Computed values

MgRh₂Sn₄ (space group R3̄m, #166)
functional: DFT (PBEsol)
shear modulus: 32 GPa
modulus of elasticity in tension: 84 GPa

AgMgBeAlTe4 (space group I-4)
functional: HSE06 hybrid DFT
calculated Eg^dir: 2.68 eV
calculated Eg (with SOC): 2.44 eV
density: 4.85 g/cm³
energy relative to the most stable decomposition products: 18 meV/atom

FeNbO4 (space group Pbcn)
functional: r2SCAN+U
E_form: -2.42 eV per atom

HfMo₃Ti₄ (space group R3̄m, #166)
functional: r2SCAN meta-GGA
remark: the magnetic order is undecided
largest atomic magnetic moment: 0.37 μ_B
magnetization: 0.00 T
Fermi-level spin polarization magnitude: 0.00 %
min(E_non-FM) − EFM: -1 meV per magnetic atom